DFT results

According to spin-polarised G₀W₀@HSE06, wurtzite MnO (P63mc) (start: HSE06) has an onset of empty d states above EC in HSE06-based G0W0 of 3.43 eV.